With r2SCAN on HSE06 geometries, we obtain for the N_{O}-P_{Si} associate in zirconium silicate (ZrSiO4) (I4_1/amd, #141) (charge +1, spin 1/2, about Cs symmetry, nucleus: O with 1 P at 1.54 Å and 2 Zr at 2.20 to 2.42 Å, 2.43 Å from the atom with the most spin) (remark: in a test radical the isotropic part was over 25% off the all-electron value) a ¹⁷O Fermi contact term of -0.42 MHz and an anisotropic ¹⁷O hyperfine coupling constant b (A∥ = a + 2b) of -3.99 MHz. With RPBE on rescaled r2SCAN geometries, we obtain for the point defect O_{i} in TaTiN2 (I4_1/amd, #141) (most stable site, O next to 2 Ti and 2 Ta and 4 N, O taken from O2 gas) (remark: not checked against measurements; the real crystal is probably full of vacancies, unlike this ideal one) an E_sol (no ZPE) of 1.41 eV and a solution energy including r2SCAN zero-point energy of 1.48 eV. With PW6B95-D3(BJ)//ωB97X-D3(BJ), we obtain for the gas-phase protolysis NbF4I + HI → NbF3I2 + HF (remark: the same calculation in ωB97M-V missed its lab check on transition metals' reaction enthalpies) a ΔH_rxn at 298 K of 31.1 kJ/mol. Calculations on Mg on Si's site next to P on C's site in 4H-SiC (P63mc) (4H polytype, charge 0, spin 1/2, on the quasi-cubic site of C and the quasi-cubic site of Si, about Cs symmetry, nucleus: P with 3 Si at 2.13 to 2.15 Å and 1 Mg at 2.34 Å, part of the defect, 3.22 Å from the atom with the most spin) with DD-PBE0 on HSE06 geometries yield a net spin within the atom's Voronoi cell of 0.031 electrons. With transition-state theory on RPBE with r2SCAN+rVV10's prefactor, we obtain for a single Nb adatom on Ta(110) (remark: the same calculation in r2SCAN+rVV10 missed its lab check on barriers; functionals disagree on its spin) a site-to-site jump frequency per path along the easiest direction at 25 °C of 49000 s⁻¹, a site-to-site jump frequency per path along the easiest direction at 100 °C of 1.7e+06 s⁻¹, a site-to-site jump frequency per path along the easiest direction at 250 °C of 9.9e+07 s⁻¹ and a site-to-site jump frequency per path along the easiest direction at 400 °C of 9.4e+08 s⁻¹. Calculations on the reactant complex of the gas-phase abstraction Ir(EtCp)(CO)2 + O → Ir(cyclo[C(CHCH3)CHCHCHCH])(CO)2 + OH (triplet) with PBE0-D3(BJ)//ωB97X-D3(BJ) (remark: not checked against measurements) yield a H − H(separated reactants) at 298 K of -54.3 kJ/mol. With PBEsol ΔSCF on r2SCAN+rVV10 geometries, we obtain for a surface Ga atom (bonded to 3 N, and to C of the adsorbate; level with the adsorbate-free surface's top heavy atom; one of 2 alike) beside intact adsorbed MgCp2 on clean (10-10) surface of GaN (coverage 1.01 per nm²) (remark: its lab check passed, but had no case like this; partly dissociated, with a bond stretched by over 18%; its calibration, in a metal, may not carry over) a binding energy E_b of the gallium 2p3/2 level with respect to the vacuum level of the surface without adsorbates (calibrated to one measured line) of 1121.64 eV. With PBEsol on rescaled r2SCAN geometries, we obtain for cleavage on the (111) plane of AlSb (F-43m) (cut between atomic planes 2.67 Å apart, with Al outermost on one side and Sb on the other) (remark: not checked against measurements; the clean faces are a reconstruction, which may need heat to form; may depend on the slab's thickness) a work of cleavage into two relaxed (1×1) surfaces of 1.808 J m⁻². Calculations on the cleavage of the Zn–S bond by HF in water for the Zn(OH)(H2O)2-SH cluster model of ZnS (3 further explicit waters, etchant at 1 mol/L, a path on which the metal first binds the new group) with PBE0-D3(BJ)/SMD//B3LYP-D4 (remark: this method missed its lab check; the change with temperature is unreliable; the metal has fewer neighbors than in many solids, so may react far more easily than its film; the metal may hold too few waters; ωB97M-V's barriers on metals are below measured ones) yield a log10 of the reaction rate per bond in 1/s from the Eyring equation at 80 °C with 1 M etchant of 2.0. With HSE06 on r2SCAN geometries, we obtain for an O atom (bonded to 1 In and 3 Zn at 1.94 to 2.33 Å) in amorphous In-Zn oxide (In:Zn = 1:5) (defect-free, quenched sample 6) (remark: such values missed their lab check; a learned potential made the glass) a nuclear quadrupole coupling constant C_Q of ¹⁷O of -2.56 MHz. With RPBE on r2SCAN geometries, we obtain for one impact of a neutral 50 eV Ar atom on CH3-terminated Si(111) (incident along the normal, on a line that passes 1.03 Å from H 2.3 Å above the top and 1.30 Å from H 2.3 Å above the top, slab at 0 K, at the moment of the greatest force on the projectile) (remark: not checked against measurements; one trajectory, not a mean) a potential energy V (zero for the slab at rest with the projectile far away) of 28.88 eV. Calculations on an O atom (bonded to 1 In and 3 Ga; 3.02 Å from the defect) at an O vacancy with one H 6.0 Å away (charge -1; as H on metal; the missing O was bonded to 1 In and 2 Ga; the metals nearest to the vacant site are In at 2.0 Å, Zn at 2.3 Å, Ga at 2.5 Å, Ga at 3.0 Å and In at 3.1 Å) in In-Ga-Zn oxide (amorphous, 2:3:1 metal atomic ratio) with DFT-r2SCAN (remark: not checked against measurements; a learned potential made the glass; it may ionize in a larger cell; metals trap two of the electrons, and in HSE06 such forms are almost never as stable as charge +1; without the cell's charged background, about 0.2 eV higher per unit of positive charge; with the core hole its sign may differ) yield an O 1s XPS binding energy shift (initial-state approximation) referenced to the mean of all O sites in the defect-free film of 0.38 eV and an initial-state O 1s core-level binding energy shift relative to the same atom in the defect-free structure of -0.43 eV. With DFT-PBEsol, we obtain for Sr5Ti4O13 in the Ruddlesden-Popper structure with lanthanum on strontium sites and scandium on titanium sites (1 La and 1 Sc in 2 formula units) (lowest arrangement found, stress-free, space group P1, the ideal Ruddlesden-Popper cell's axes a ≤ b, single domain at 0 K and fixed strain) (remark: the same calculation in r2SCAN+rVV10 missed its lab check; seems to include a switch that may be irreversible; the cell is polar, so this may be a frozen ferroelectric's response) a large-signal permittivity along a over ±1 MV/cm of 157, a field-induced polarization along a at 1 MV/cm (stiffer sense) of 9.62 μC/cm², an energy stored per unit volume at 1 MV/cm along a, in the less easily polarised sense of 4.19 J/cm³, a ΔP_a at E = 1 MV/cm (softer polarity) of 18.05 μC/cm² and an energy stored per unit volume at 1 MV/cm along a, in the more easily polarised sense of 5.52 J/cm³. Calculations on an O atom (neighbours Zn at 1.94 Å (which has 4 O), Zn at 1.96 Å (4 O), Zn at 2.01 Å (4 O), Zn at 2.01 Å (3 O); 2.4 Å from the defect) at an O vacancy (charge 0; the missing O was bonded to 2 In and 1 Zn; nearest metals Zn at 1.2 Å, In at 1.9 Å, In at 2.1 Å, Zn at 3.2 Å and Zn at 3.4 Å) in amorphous indium zinc oxide with an atomic In:Zn ratio of 1:3 with r2SCAN with a full core hole (remark: such values missed their lab check; a learned potential made the glass) yield an O K-edge onset energy relative to that of the same atom in the defect-free cell of -0.04 eV and a shift of the intensity-weighted mean energy of the O K-edge absorption vs. the same atom with the defect absent of -0.10 eV. Calculations on N vacancy close to the GaN(0001)/Al2SiO5 interface (0.8 Å into the GaN from interface 2, the N face, (000-1), of GaN against Al2SiO5, at a site bonded to 3 Ga + 1 Si) with DFT-HSE06 (remark: one site in one model) yield a net spin magnetic moment in charge state +1 of 0.00 μ_B and a d_min(Ga–Ga) across the vacancy, q = +1 of 2.91 Å. With PBEsol on r2SCAN+rVV10 geometries, we obtain for a perovskite SrTiO3 supercell of 8 formula units with 1 Ti replaced by In and another 1 by Nb (lowest arrangement found, stress-free, space group P1, pseudocubic axes a ≤ b ≤ c) (remark: not checked against measurements) an average a-axis dynamical effective charge of oxygen of -3.02 e, a mean O BEC along b of -2.89 e and an average Born effective charge of O along the c axis of -3.02 e. With r2SCAN on HSE06 geometries, we obtain for the C_{O}-Ga_{Al} associate in alpha-alumina (R-3c, #167) (charge +3, spin 1/2, about C1 symmetry, nucleus: C with 2 O at 1.40 to 1.42 Å, 1 Ga at 2.12 Å and 1 Al at 2.16 Å, part of the defect and with the most spin) (remark: in a test radical the isotropic part was over 25% off the all-electron value) a ¹³C Fermi contact term a of 152 MHz and an anisotropic ¹³C HFC A_aniso (A∥ = A_iso + 2A_aniso) of 71.9 MHz. Calculations on SiCl3OC(CH3)(CHC(CH3)(O)) adsorbed on Sc/Si-terminated ScSi(010) (axes c < a < b) with r2SCAN+rVV10//rev-vdW-DF2 (remark: the same calculation in rev-vdW-DF2 missed its lab check; a lower, chelated state may have been missed) yield an E_ads (negative if bound) of -3.50 eV and a formation energy referenced to gas-phase CH4, H2O, SiH4, HCl and H2 of -0.47 eV. With DFT-r2SCAN, we obtain for an O atom (bonded to 4 Zn; 3.67 Å from the defect) at an O vacancy (charge +2; the missing O was bonded to 1 Ga and 2 Zn; nearest metals Zn at 2.1 Å, Zn at 2.3 Å, Ga at 2.9 Å, Zn at 3.1 Å and Zn at 3.2 Å) in In-Ga-Zn oxide (amorphous, 1:1:4 metal atomic ratio) (remark: such values missed their lab check; a learned potential made the glass) a nuclear quadrupole coupling constant C_Q of ¹⁷O of -2.35 MHz and a η (EFG) of 0.19. With DFT-r2SCAN, we obtain for niobium trialuminide (NbAl3) (I4/mmm, #139) (D022 structure, in shear on (001) along [110], other stresses relaxed) (remark: past the first instability in r2SCAN) a d(Nb–Al) of the most stretched bond at shear strain γ = 21% of 3.177 Å, a d(Nb–Al) of the most stretched bond at shear strain γ = 24.5% of 3.239 Å and a d(Nb–Al) of the most stretched bond at shear strain γ = 28% of 3.303 Å. With HSE06 on r2SCAN geometries, we obtain for an In atom (bonded to 5 O and 1 H; to 5 O without the defect; 2.08 Å from the defect) at an O vacancy holding two H (charge 0; as two H on metals; the missing O was bonded to 3 In and 1 Zn; nearest metals In at 2.1 Å, In at 2.1 Å, Zn at 2.3 Å, In at 2.5 Å and Zn at 2.9 Å) in In-Ga-Zn oxide (amorphous, 3:1:1 metal atomic ratio) (remark: such values missed their lab check, which had only other elements; a learned potential made the glass) a ¹¹⁵In NQCC (C_Q) of -208 MHz. With optB86b-vdW on r2SCAN geometries, we obtain for vacancy-mediated Ti diffusion in diniobium nitride (Nb2N) (P-31m, #162) (on Nb's site, paired with a vacancy of Nb, rich limits set by the pure elements or spontaneous vacancies, ignoring other compounds) (remark: the same calculation in r2SCAN missed its lab check; diffusion in real samples may be far faster) an activation energy for diffusion including vacancy formation in the niobium-rich limit of 6.17 eV and an activation energy for diffusion including vacancy formation in the nitrogen-rich limit of 4.59 eV. With DFT-r2SCAN, we obtain for an In atom (with a share of the trapped electrons; neighbours O at 2.20, 2.21, 2.28, 2.36 and 2.38 Å; nearest metal In at 2.85 Å; 2.12 Å from the defect) at an O vacancy holding one H (charge -1; as H on metal; the missing O was bonded to 2 In and 2 Zn; nearest metals In at 2.0 Å, Zn at 2.0 Å, In at 2.1 Å, Zn at 2.3 Å and Ga at 3.4 Å) in In-Ga-Zn oxide (amorphous, 2:1:2 metal atomic ratio) (remark: a learned potential made the glass; it may ionize in a larger cell; metals trap two of the electrons, and in HSE06 such forms are almost never as stable as charge +1) a gain ΔN_s in sphere-integrated s-state occupation, referenced to the same atom in the defect-free system of 0.12. Calculations on the gas-phase dissociation B(NCO)3 → B(NCO)2 + NCO with CCSD(T)//ωB97X-D3(BJ) (remark: not checked against measurements) yield a BDE at 0 K of 5.67 eV. With r2SCAN on r2SCAN+rVV10 geometries, we obtain for an As atom (bonded to 3 H, and to Hf of the surface) of intact adsorbed AsH3 on monoclinic HfO2(001) hydroxylated to 7.6 bridged OH groups/nm² (coverage 0.95 per nm²) a ground-state Bader charge of As of 0.72 e, a final-state partial charge on As from Bader analysis, including the charge of the core hole of 0.55 e and a Bader electrons gained by the adsorbate upon core-hole creation (overestimates the charge transfer) of 0.17. With r2SCAN+rVV10, we obtain for a surface Ga atom (bonded to 3 O, and to N of the adsorbate; 0.3 Å below the adsorbate-free surface's top heavy atom) beside reacted SiH(NMe2)3 (split into C4H12N2Si (on Ga and O), H (on Ga) and C2H6N (on Ga)) on bare (010)-oriented β-Ga2O3 surface (coverage 0.73 per nm²) (remark: the surface is metastable, as it has a lower form; other products may be lower) a shortest Ga–O bond length of 1.77 Å, a longest Ga–O bond length of 1.92 Å and a r(Ga_surf–N_ads) of 1.99 Å. With PBEsol on r2SCAN geometries, we obtain for Y_Ti substitutional defect in amorphous TiSi (mean over sites) (remark: not checked against measurements; a learned potential made the glass; some hops end in hardly any well; sites were chosen for an easy hop of the host's atom) an E_m (hop into adjacent Ti vacancy) of 0.79 eV and a difference in vacancy-mediated diffusion activation energy from Ti self-diffusion, taken as barrier difference less vacancy binding energy of -0.81 eV. With r2SCAN+rVV10, we obtain for the etch step (*N)3Si(OH) + H2O(g) → (*N)2Si(OH)2 + *NH (H2O breaking the Si-N back bond, with a neighbouring group of the surface as the proton's relay) on amorphous Si3N4 substrate covered with NH2 at 4.3 per nm² and NH at 4.3 per nm² (at the Si that starts bonded to O at 1.65, N at 1.73, N at 1.78 and N at 1.79 Å, whose 1.73 Å bond breaks, 1.16 nm² cell) (remark: one patch of a glass that a learned potential made; one site of one small amorphous model; the surface is metastable, as it has a lower form) a zero-point energy correction to the barrier relative to the adsorbed reactant of -0.06 eV, a transition-state ZPVE relative to that of the separated reactants of 0.08 eV and a zero-point contribution to the adsorption energy of the reactant of 0.14 eV. With r2SCAN ΔSCF, we obtain for an In atom (with a share of the trapped electrons; neighbours O at 2.07, 2.10, 2.17 and 2.27 Å; nearest metal In at 2.78 Å; 2.5 Å from the defect) at interstitial H (charge -1; as a hydroxyl; nearest metals In at 2.5 Å, In at 2.6 Å, In at 2.7 Å, In at 2.9 Å and In at 3.0 Å) in amorphous-phase In2O3 (remark: not checked against measurements; a learned potential made the glass; it may ionize in a larger cell; metals trap two of the electrons, and in HSE06 such forms are almost never as stable as charge +1; without the cell's charged background, about 0.2 eV higher per unit of positive charge) an In 3d BE shift vs. mean In BE of the defect-free film of -0.23 eV. Calculations on an O vacancy with added N near the SiO2/Si(001) interface (model 2) (0.8 Å into the Si from interface 1) with HISS (remark: one site in one model; one charge is only metastable; includes a wider rearrangement of the stack; its depth differs with its charge; the same calculation in HSE06 missed its lab check) yield a thermodynamic charge-state transition energy (0/-1) from the top of the silicon valence band of 1.51 eV. Calculations on an ordered monolayer of the thiol C6HF5S (R-SH → RS* + ½ H2, R = pentafluorophenyl) on Ru(0001) (clean surface) (3.97 molecules per nm², 2 per cell) with optB88-vdW on rev-vdW-DF2 geometries (remark: not checked against measurements; noisy by about 0.05 eV) yield a work function Φ of the uncoated substrate of 5.32 eV. With DFT-HSE06, we obtain for the point defect Pd_{Al} in Al7GaN8 (Cm, #8) (an ordered alloy, on the 2a site with 4 N neighbours at a mean 1.90 Å) (remark: a charge may not be stable) a highest stable charge state of 2 e.